Calculated properties

beta-gallium sesquioxide, Ni_Ga, octahedral Ga site, charge -1, 2 unpaired electrons, no free-carrier scattering, 1e20 defects/cm³
functional: HSE06 (partly with r2SCAN force constants) + T-matrix and Boltzmann transport
remark: the same calculation in r2SCAN missed its lab check on dopants that give free carriers; the defect's scattering is probably a little low; leaves out scattering by the defect's spin or reorientation
mean defect scattering rate of 1.5 THz phonons: 0.19 ns⁻¹
mean defect scattering rate of 2 THz phonons: 0.76 ns⁻¹
mean defect scattering rate of 3 THz phonons: 3.3 ns⁻¹
mean defect scattering rate of 4 THz phonons: 17 ns⁻¹
mean defect scattering rate of 6 THz phonons: 27 ns⁻¹

ZB gallium monoarsenide, Ni_Ga, q = -1, S = 2/2, without phonon–carrier scattering, n_def = 1×10²⁰ cm⁻³
functional: PBEsol (partly with r2SCAN force constants) + T-matrix and Boltzmann transport
remark: the same calculation in r2SCAN missed its lab check on dopants that give free carriers; the defect's scattering is probably a little low; leaves out scattering by the defect's spin or reorientation; from a small supercell, whose images affect the defect strongly; sensitive to a small gap between the defect's levels
mean defect scattering rate of 0.5 THz phonons: 0.52 ns⁻¹
mean defect scattering rate of 1 THz phonons: 46 ns⁻¹
mean defect scattering rate of 1.5 THz phonons: 86 ns⁻¹
mean defect scattering rate of 2 THz phonons: 40 ns⁻¹
mean defect scattering rate of 3 THz phonons: 33 ns⁻¹
mean defect scattering rate of 4 THz phonons: 4.6 ns⁻¹

cubic boron monoarsenide, N_As, 1E20 defects/cm3, defect charge -1 e, 1 unpaired e⁻, N relaxed away from the ideal site, free-carrier scattering not included
functional: r2SCAN + T-matrix and Boltzmann transport
remark: this method missed its lab check on dopants that give free carriers; leaves out scattering by the defect's spin or reorientation
mean defect scattering rate of 1.5 THz phonons: 0.50 ns⁻¹
mean defect scattering rate of 2 THz phonons: 1.6 ns⁻¹
mean defect scattering rate of 3 THz phonons: 9.2 ns⁻¹
mean defect scattering rate of 4 THz phonons: 38 ns⁻¹
mean defect scattering rate of 6 THz phonons: 66 ns⁻¹
mean defect scattering rate of 8 THz phonons: 79 ns⁻¹

IGZO in R3m, #160, Li_Zn, ordered cell, defect charge -1, defect density 1e20 cm⁻³, scattering by free carriers not included
functional: PBEsol (partly with r2SCAN force constants) + T-matrix and Boltzmann transport
remark: the same calculation in r2SCAN missed its lab check on dopants that give free carriers; the defect's scattering is probably a little low; the real, disordered material conducts heat much less well
mean defect scattering rate of 0.5 THz phonons: 0.0067 ns⁻¹
mean defect scattering rate of 1 THz phonons: 0.12 ns⁻¹
mean defect scattering rate of 1.5 THz phonons: 0.62 ns⁻¹
mean defect scattering rate of 2 THz phonons: 2.6 ns⁻¹
mean defect scattering rate of 3 THz phonons: 22 ns⁻¹
mean defect scattering rate of 4 THz phonons: 38 ns⁻¹

c-boron nitride, Y_B, charge q = 0, n_def = 1×10²⁰ cm⁻³
functional: PBEsol (partly with r2SCAN force constants) + T-matrix and Boltzmann transport
remark: the same calculation in r2SCAN missed its lab check; from a small supercell, whose images affect the defect strongly
mean defect scattering rate of 3 THz phonons: 9.4 ns⁻¹
mean defect scattering rate of 4 THz phonons: 400 ns⁻¹
mean defect scattering rate of 6 THz phonons: 100 ns⁻¹
mean defect scattering rate of 8 THz phonons: 68 ns⁻¹
mean defect scattering rate of 12 THz phonons: 110 ns⁻¹
mean defect scattering rate of 16 THz phonons: 130 ns⁻¹

diamond cubic elemental silicon, Zn_i, defect charge +1, spin moment 1 μ_B, 1×10²⁰ defects per cm³, phonon-electron scattering not included
functional: PBEsol (partly with r2SCAN force constants) + T-matrix and Boltzmann transport
remark: the same calculation in r2SCAN missed its lab check on dopants that give free carriers; leaves out scattering by the defect's spin or reorientation
mean defect scattering rate of 1 THz phonons: 0.28 ns⁻¹
mean defect scattering rate of 1.5 THz phonons: 2.6 ns⁻¹
mean defect scattering rate of 2 THz phonons: 30 ns⁻¹
mean defect scattering rate of 3 THz phonons: 89 ns⁻¹
mean defect scattering rate of 4 THz phonons: 72 ns⁻¹
mean defect scattering rate of 6 THz phonons: 110 ns⁻¹

hexagonal indium mononitride, F_N, charge state +2, free-carrier scattering neglected, defect concentration 1 × 10²⁰ cm⁻³
functional: HSE06 (partly with r2SCAN force constants) + T-matrix and Boltzmann transport
remark: the same calculation in r2SCAN missed its lab check on dopants that give free carriers; the defect's scattering is probably a little low
mean defect scattering rate of 0.5 THz phonons: 0.012 ns⁻¹
mean defect scattering rate of 1 THz phonons: 0.27 ns⁻¹
mean defect scattering rate of 1.5 THz phonons: 2.6 ns⁻¹
mean defect scattering rate of 2 THz phonons: 39 ns⁻¹
mean defect scattering rate of 3 THz phonons: 61 ns⁻¹
mean defect scattering rate of 4 THz phonons: 52 ns⁻¹

corundum (aluminum(III) oxide), Fe_Al, q = +2, S = 3/2, without phonon–carrier scattering, n_def = 1×10²⁰ cm⁻³
functional: HSE06 (partly with r2SCAN force constants) + T-matrix and Boltzmann transport
remark: the same calculation in r2SCAN missed its lab check on dopants that give free carriers; the defect's scattering is probably a little low; leaves out scattering by the defect's spin or reorientation
mean defect scattering rate of 2 THz phonons: 0.46 ns⁻¹
mean defect scattering rate of 3 THz phonons: 2.7 ns⁻¹
mean defect scattering rate of 4 THz phonons: 11 ns⁻¹
mean defect scattering rate of 6 THz phonons: 110 ns⁻¹
mean defect scattering rate of 8 THz phonons: 120 ns⁻¹
mean defect scattering rate of 12 THz phonons: 140 ns⁻¹

4H-SiC in P63mc, interstitial B, 4H polytype, charge +1, no free-carrier scattering, 1e20 defects/cm³
functional: HSE06 (partly with r2SCAN force constants) + T-matrix and Boltzmann transport
remark: the same calculation in r2SCAN missed its lab check on dopants that give free carriers; the defect's scattering is probably a little low; from a small supercell, whose images affect the defect strongly
mean defect scattering rate of 2 THz phonons: 0.072 ns⁻¹
mean defect scattering rate of 3 THz phonons: 0.45 ns⁻¹
mean defect scattering rate of 4 THz phonons: 2.0 ns⁻¹
mean defect scattering rate of 6 THz phonons: 57 ns⁻¹
mean defect scattering rate of 8 THz phonons: 99 ns⁻¹
mean defect scattering rate of 12 THz phonons: 100 ns⁻¹

rutile germanium(IV) oxide, Al_Ge, charge state -1, free-carrier scattering neglected, defect concentration 1 × 10²⁰ cm⁻³
functional: PBEsol (partly with r2SCAN force constants) + T-matrix and Boltzmann transport
remark: the same calculation in r2SCAN missed its lab check on dopants that give free carriers; the defect's scattering is probably a little low
mean defect scattering rate of 1.5 THz phonons: 0.11 ns⁻¹
mean defect scattering rate of 2 THz phonons: 0.30 ns⁻¹
mean defect scattering rate of 3 THz phonons: 1.4 ns⁻¹
mean defect scattering rate of 4 THz phonons: 5.7 ns⁻¹
mean defect scattering rate of 6 THz phonons: 45 ns⁻¹
mean defect scattering rate of 8 THz phonons: 46 ns⁻¹

wurtzite aluminium nitride in P63mc, #186, Ba_Al, charge state -1, free-carrier scattering neglected, defect concentration 1 × 10²⁰ cm⁻³
functional: r2SCAN + T-matrix and Boltzmann transport
remark: this method missed its lab check on dopants that give free carriers; the defect's scattering is probably a little low
mean defect scattering rate of 2 THz phonons: 22 ns⁻¹
mean defect scattering rate of 3 THz phonons: 370 ns⁻¹
mean defect scattering rate of 4 THz phonons: 150 ns⁻¹
mean defect scattering rate of 6 THz phonons: 84 ns⁻¹
mean defect scattering rate of 8 THz phonons: 120 ns⁻¹
mean defect scattering rate of 12 THz phonons: 140 ns⁻¹

zinc-blende GaP in F-43m, vacancy on P's site, charge +1, no free-carrier scattering, 1e20 defects/cm³
functional: HSE06 (partly with r2SCAN force constants) + T-matrix and Boltzmann transport
remark: the same calculation in r2SCAN missed its lab check on dopants that give free carriers; the defect's scattering is probably a little low; a lower structure may have been missed; this charge state may not be the stable one; rough, as an atom is too loosely held to be harmonic
mean defect scattering rate of 0.5 THz phonons: 0.14 ns⁻¹
mean defect scattering rate of 1 THz phonons: 11 ns⁻¹
mean defect scattering rate of 1.5 THz phonons: 120 ns⁻¹
mean defect scattering rate of 2 THz phonons: 74 ns⁻¹
mean defect scattering rate of 3 THz phonons: 66 ns⁻¹

zinc-blende GeSi, B_Si, ordered cell, defect charge -1, defect density 1e20 cm⁻³, scattering by free carriers not included
functional: HSE06 (partly with r2SCAN force constants) + T-matrix and Boltzmann transport
remark: the same calculation in r2SCAN missed its lab check on dopants that give free carriers; the real, disordered material conducts heat much less well
mean defect scattering rate of 0.5 THz phonons: 0.0010 ns⁻¹
mean defect scattering rate of 1 THz phonons: 0.019 ns⁻¹
mean defect scattering rate of 1.5 THz phonons: 0.12 ns⁻¹
mean defect scattering rate of 2 THz phonons: 0.58 ns⁻¹
mean defect scattering rate of 3 THz phonons: 13 ns⁻¹
mean defect scattering rate of 4 THz phonons: 42 ns⁻¹

wurtzite gallium mononitride, Au_Ga, q = +1, S = 3/2, without phonon–carrier scattering, n_def = 1×10²⁰ cm⁻³
functional: HSE06 (partly with r2SCAN force constants) + T-matrix and Boltzmann transport
remark: the same calculation in r2SCAN missed its lab check on dopants that give free carriers; the defect's scattering is probably a little low; leaves out scattering by the defect's spin or reorientation; from a small supercell, whose images affect the defect strongly
mean defect scattering rate of 1 THz phonons: 0.28 ns⁻¹
mean defect scattering rate of 1.5 THz phonons: 3.0 ns⁻¹
mean defect scattering rate of 2 THz phonons: 51 ns⁻¹
mean defect scattering rate of 3 THz phonons: 69 ns⁻¹
mean defect scattering rate of 4 THz phonons: 36 ns⁻¹
mean defect scattering rate of 6 THz phonons: 57 ns⁻¹

MgO in Fm-3m, vacancy on O's site, charge +2, no free-carrier scattering, 1e20 defects/cm³
functional: r2SCAN + T-matrix and Boltzmann transport
remark: this method missed its lab check on dopants that give free carriers; the defect's scattering is probably a little low; a lower structure may have been missed; this charge state may not be the stable one
mean defect scattering rate of 2 THz phonons: 1.3 ns⁻¹
mean defect scattering rate of 3 THz phonons: 6.1 ns⁻¹
mean defect scattering rate of 4 THz phonons: 15 ns⁻¹
mean defect scattering rate of 6 THz phonons: 48 ns⁻¹
mean defect scattering rate of 8 THz phonons: 160 ns⁻¹
mean defect scattering rate of 12 THz phonons: 170 ns⁻¹

zinc-blende indium monoarsenide, Si_In, charge state +1, free-carrier scattering neglected, defect concentration 1 × 10²⁰ cm⁻³
functional: HSE06 (partly with r2SCAN force constants) + T-matrix and Boltzmann transport
remark: the same calculation in r2SCAN missed its lab check on dopants that give free carriers; the defect's scattering is probably a little low
mean defect scattering rate of 0.5 THz phonons: 0.055 ns⁻¹
mean defect scattering rate of 1 THz phonons: 1.4 ns⁻¹
mean defect scattering rate of 1.5 THz phonons: 15 ns⁻¹
mean defect scattering rate of 2 THz phonons: 55 ns⁻¹

tetragonal rutile tin(IV) oxide, F_O, charge state +1, free-carrier scattering neglected, defect concentration 1 × 10²⁰ cm⁻³
functional: r2SCAN + T-matrix and Boltzmann transport
remark: this method missed its lab check on dopants that give free carriers; the defect's scattering is probably a little low
mean defect scattering rate of 1.5 THz phonons: 0.20 ns⁻¹
mean defect scattering rate of 2 THz phonons: 0.82 ns⁻¹
mean defect scattering rate of 3 THz phonons: 9.6 ns⁻¹
mean defect scattering rate of 4 THz phonons: 14 ns⁻¹
mean defect scattering rate of 6 THz phonons: 34 ns⁻¹
mean defect scattering rate of 8 THz phonons: 45 ns⁻¹

B4 zinc monoxide, S_O, charge q = 0, n_def = 1×10²⁰ cm⁻³
functional: r2SCAN + T-matrix and Boltzmann transport
remark: this method missed its lab check; the longest shear waves are probably too slow
mean defect scattering rate of 0.5 THz phonons: 0.011 ns⁻¹
mean defect scattering rate of 1 THz phonons: 0.17 ns⁻¹

zinc-blende InP in F-43m, Si on In's site, charge +1, no free-carrier scattering, 1e20 defects/cm³
functional: HSE06 (partly with r2SCAN force constants) + T-matrix and Boltzmann transport
remark: the same calculation in r2SCAN missed its lab check on dopants that give free carriers; the defect's scattering is probably a little low
mean defect scattering rate of 0.5 THz phonons: 0.038 ns⁻¹
mean defect scattering rate of 1 THz phonons: 0.77 ns⁻¹
mean defect scattering rate of 1.5 THz phonons: 6.1 ns⁻¹
mean defect scattering rate of 2 THz phonons: 24 ns⁻¹
mean defect scattering rate of 3 THz phonons: 76 ns⁻¹

zinc-blende aluminum monophosphide, Cu_i, charge state +1, free-carrier scattering neglected, defect concentration 1 × 10²⁰ cm⁻³
functional: r2SCAN + T-matrix and Boltzmann transport
remark: this method missed its lab check on dopants that give free carriers; the defect's scattering is probably a little low
mean defect scattering rate of 1 THz phonons: 0.27 ns⁻¹
mean defect scattering rate of 1.5 THz phonons: 2.7 ns⁻¹
mean defect scattering rate of 2 THz phonons: 37 ns⁻¹
mean defect scattering rate of 3 THz phonons: 68 ns⁻¹
mean defect scattering rate of 4 THz phonons: 74 ns⁻¹
mean defect scattering rate of 6 THz phonons: 57 ns⁻¹

α-germanium, Mg_i, charge state +2, free-carrier scattering neglected, defect concentration 1 × 10²⁰ cm⁻³
functional: PBEsol (partly with r2SCAN force constants) + T-matrix and Boltzmann transport
remark: the same calculation in r2SCAN missed its lab check on dopants that give free carriers; the host's gap nearly or wholly closes in this functional
mean defect scattering rate of 0.5 THz phonons: 0.0050 ns⁻¹
mean defect scattering rate of 1 THz phonons: 0.12 ns⁻¹
mean defect scattering rate of 1.5 THz phonons: 1.6 ns⁻¹
mean defect scattering rate of 2 THz phonons: 18 ns⁻¹
mean defect scattering rate of 3 THz phonons: 43 ns⁻¹
mean defect scattering rate of 4 THz phonons: 110 ns⁻¹

wurtzite beryllium monoxide, Mg_Be, charge state -2, free-carrier scattering neglected, defect concentration 1 × 10²⁰ cm⁻³
functional: HSE06 (partly with r2SCAN force constants) + T-matrix and Boltzmann transport
remark: the same calculation in r2SCAN missed its lab check on dopants that give free carriers; the defect's scattering is probably a little low
mean defect scattering rate of 3 THz phonons: 120 ns⁻¹
mean defect scattering rate of 4 THz phonons: 420 ns⁻¹
mean defect scattering rate of 6 THz phonons: 160 ns⁻¹
mean defect scattering rate of 8 THz phonons: 290 ns⁻¹
mean defect scattering rate of 12 THz phonons: 230 ns⁻¹
mean defect scattering rate of 16 THz phonons: 250 ns⁻¹

zinc-blende BP in F-43m, interstitial Li, charge +1, no free-carrier scattering, 1e20 defects/cm³
functional: PBEsol (partly with r2SCAN force constants) + T-matrix and Boltzmann transport
remark: the same calculation in r2SCAN missed its lab check on dopants that give free carriers
mean defect scattering rate of 1.5 THz phonons: 0.0093 ns⁻¹
mean defect scattering rate of 2 THz phonons: 0.030 ns⁻¹
mean defect scattering rate of 3 THz phonons: 0.16 ns⁻¹
mean defect scattering rate of 4 THz phonons: 0.58 ns⁻¹
mean defect scattering rate of 6 THz phonons: 6.0 ns⁻¹
mean defect scattering rate of 8 THz phonons: 32 ns⁻¹

zinc-blende aluminium arsenide, Ge_As, charge state -1, free-carrier scattering neglected, defect concentration 1 × 10²⁰ cm⁻³
functional: r2SCAN + T-matrix and Boltzmann transport
remark: this method missed its lab check on dopants that give free carriers; the defect's scattering is probably a little low; the change in the bonds probably reaches beyond the atoms calculated
mean defect scattering rate of 0.5 THz phonons: 0.0014 ns⁻¹
mean defect scattering rate of 1 THz phonons: 0.024 ns⁻¹
mean defect scattering rate of 1.5 THz phonons: 0.13 ns⁻¹
mean defect scattering rate of 2 THz phonons: 0.61 ns⁻¹
mean defect scattering rate of 3 THz phonons: 15 ns⁻¹
mean defect scattering rate of 4 THz phonons: 12 ns⁻¹

zinc-blende aluminium antimonide, C_Sb, charge state -1, free-carrier scattering neglected, defect concentration 1 × 10²⁰ cm⁻³
functional: PBEsol (partly with r2SCAN force constants) + T-matrix and Boltzmann transport
remark: the same calculation in r2SCAN missed its lab check on dopants that give free carriers; the defect's scattering is probably a little low
mean defect scattering rate of 0.5 THz phonons: 0.094 ns⁻¹
mean defect scattering rate of 1 THz phonons: 2.1 ns⁻¹
mean defect scattering rate of 1.5 THz phonons: 24 ns⁻¹
mean defect scattering rate of 2 THz phonons: 100 ns⁻¹
mean defect scattering rate of 3 THz phonons: 220 ns⁻¹